Computed values

crystal	space group	system	functional	V/N [Å^3/atom]
orthorhombic Pb3ZrTi2O9	#65	at a pressure of 5 GPa	GGA-PBEsol	12.5
Ni4GeSi3	R3	-0.5% biaxial strain in the (0001) plane	SevenNet-l3i5 (machine-learned potential)	11.9
trigonal Zn2SeTe	#156	-	PET-OMat-S (machine-learned potential)	26.6
tetragonal KYSn2O6	#123	-	GGA-PBE	13.8